Computed values

Formula, Space group, Case, expt., Functional, Remark, Electron band mass [m_e]
Ga3AlSe2S2, P3m1, -, -, rev-vdW-DF2, -, 0.51
AgRaSF, "P4/nmm, #129", -, -, GGA-PBEsol, -, 0.26
Zn₂Cd₃STe₄, "Cm, #8", -, -, GLLB-SC, -, 0.10
SrLiAs, P63/mmc, -, -, r2SCAN+rVV10, -, 0.43
CdPb₄Se₅, "I4/mmm, #139", -, -, GGA-PBEsol, doubtful: the gap is so narrow that the bands may be inverted, 0.20
K₆H₄ClF, "C2/m, #12", -, -, GGA-PBEsol, -, 0.54
GeSiCSn, I212121, +2% uniaxial strain along [010], -, r2SCAN meta-GGA, -, 0.41
Zn₂PN₃, "Cmc2₁, #36", uniaxial [100] strain of -1.2%, -, HSE06 hybrid DFT, -, 0.35
ε-indium(III) sulfide, -, shear strain of +3.6% between the [112̄0] and [11̄00] directions, -, GLLB-SC, -, 0.12
Ga₃Al₅N₈, "C222, #21", uniaxial [100] strain of -1.5%, -, mBJ, -, 0.37
Ac₂NOCl, "P3m1, #156", -, -, SG4, -, 0.32
LaNaK₂F₆, "I4/m, #87", under biaxial strain of +1.5% in the (001) plane, -, GGA-PBEsol, -, 0.57
BaCaSn2O6, P4/mmm, -, -, r2SCAN meta-GGA, -, 0.22
C₂I₄O₂Pt₂, "C2/c, #15", under biaxial strain of +0.8% in the (010) plane, -, r2SCAN+D3(BJ), doubtful, 1.93
Y2ZnPtO6, C2/m, -, -, HSE06 hybrid DFT, doubtful, 1.66
BaAgAlF6, P312, at 6 GPa, -, TPSS, -, 0.60
argon, "Im3̄m, #229", at p = 2 GPa, "Ar (solid, Fm-3m) at ambient pressure: electron mass = 0.45 m_e (from Wannier series of methyl iodide impurity, impurity absorption spectra)", r2SCAN meta-GGA, -, 0.52
Sb₂S₂Se, "R3̄m, #166", -, -, r2SCAN+D3(BJ), -, 0.20
CoHgCsH₆, "P312, #149", at p = 3 GPa, -, vdW-DF3-opt1, -, 0.98
Cu₃ClI₂, "Imm2, #44", -, -, HSE06 hybrid DFT, -, 0.23
KAu2P, I-42d, +0.75% biaxial strain in the (001) plane, -, vdW-DF-C09, -, 0.17
Mg2LuSbO6, R3, -, -, WC, -, 0.37
C12H8O2S, C2/c, at 1.5 GPa, -, r2SCAN+D3(BJ), -, 3.01
C₁₂H₁₀N₂Te₂, "P1, #1", -, -, HSE06+D3, doubtful, 2.75
ScSb₃Se₄Te₂, -, "isolated sheet, uniaxial strain of +3% in the sheet plane, transverse to the shortest primitive vector", -, LAK, doubtful, 0.22
HgInTeI, P3m1, "+1.6% biaxial strain in the (0001) plane, other dimensions held", -, DFT-LDA, -, 0.13
tetragonal tungsten bronze Nb₅Li₂K₃O₁₅, "P4/mbm, #127", -, -, HSE06 hybrid DFT, -, 0.51
Ca₃SeTe₂, "P3̄m1, #164", -, -, M06-SX, -, 0.34
Rb5RhSeO2, P4/mmm, -, -, BEEF-vdW, doubtful, 4.85
GaAlIn₂Se₆, "P1, #1", uniaxial [001] strain of +1.5%, -, r2SCAN meta-GGA, -, 0.19
C₁₈H₄F₄N₄S₄, "P1̄, #2", at p = 1.5 GPa, -, r2SCAN+D3(BJ), doubtful, 1.64
Sn₂Zn₄S₃Se₃, "Cm, #8", -, -, BLYP, -, 1.20